DFT results

RPBE ΔSCF on r2SCAN+rVV10 geometries run on bare Ru(0001), C atom (in C8H20N2Si; bonded to N and 3 C; C-N 1.48 Å, C-C 1.53 Å) of reacted SiH2(NHtBu)2 (split into C8H21N2Si (on Ru) and H (on Ru)), coverage 0.63 per nm² (remark: its lab check passed, but had no case like this; other products may be lower; a charge-transfer final state, so the main line may lie higher) finished: carbon 1s electron binding energy below the Fermi level after calibration against a single experimental peak = 286.03 eV
ωB97M-V/C-PCM//B3LYP-D4 run on Si-Si bond cleavage in Si(SiH3)F2-SiH3 (a cluster model of silicon) by OH⁻ in aqueous solution, 1 M etchant, 3 more waters treated explicitly, associative channel (remark: this method missed its lab check; the change with temperature is unreliable) finished: log₁₀(k_TST/s⁻¹) per bond (80 °C, [etchant] = 1 M) = 6.6
r2SCAN+rVV10 run on a single Co adatom on two layers of pseudomorphic Co on Cu(111) (remark: not checked against measurements; the added element's arrangement is assumed) finished: lowest hopping diffusion barrier = 0.071 eV
rev-vdW-DF2//r2SCAN+rVV10 run on CoCl2 (bulk) in R-3m, etch reaction CoCl2(s) + HI(g) → CoClI(g) + HCl(g) (remark: only r2SCAN+rVV10 has a lab check's verdict) finished: overall ΔE per removed atom = 1.69 eV
r2SCAN-D4//ωB97X-D3(BJ) run on reaction HfF(NH2)(g) + e⁻ → Hf(NH2)⁺(g) + F(g) + 2e⁻ (remark: not checked against measurements; the spin-orbit correction may lower a closed shell slightly too much) finished: thermochemical reaction threshold ΔE(0 K) = 13.14 eV
CCSD(T)//ωB97X-D3(BJ) run on loss of H⁻ from SbH2(NCO) on gas-phase electron attachment to leave neutral SbH(NCO) (remark: not checked against measurements) finished: thermochemical reaction threshold ΔE(0 K) = 1.99 eV
r2SCAN+rVV10 run on Sn:HfO2, tetragonal P42/nmc, 6.25% cation-site substitution with 1.56% O-site vacancies that are not charge-compensated, zero external stress, random alloy modelled by one Hf30Sn2O63 SQS (remark: the tetragonal cell is distorted, and is tetragonal only on average) finished: effective CN of Sn = 4.7, mean interatomic distance from Sn to its bonded neighbors = 2.097 Å, effective CN of Hf = 6.5, mean interatomic distance from Hf to its bonded neighbors = 2.128 Å, effective CN of O = 3.3, mean interatomic distance from O to its bonded neighbors = 2.128 Å
ωB97X-D3(BJ) run on gaseous Ir(C5Me5)(CO)2⁺, doublet, cation of: dicarbonyl(pentamethylcyclopentadienyl)iridium finished: ZPE correction = 6.572 eV